Computed values

NH2/NH-terminated amorphous Si3N4 (4.3 NH2/nm², 4.3 NH/nm²), reaction N-H* + MoO2Cl2 → N-MoO2Cl* + HCl at a full inhibitor layer of trichloro(propyl)silane (bound by Si(nPr)Cl3 + H* → SiC3H7Cl2* + HCl; 2.6 per nm²), supercell area of 1.16 nm² | rev-vdW-DF2//r2SCAN+rVV10 (remark: not checked against measurements; its edge-sharing tetrahedra may be unusually reactive; one patch of a glass that a learned potential made; the slab has a lower form) | reaction energy (from the separated reactants to the separated products): 0.67 eV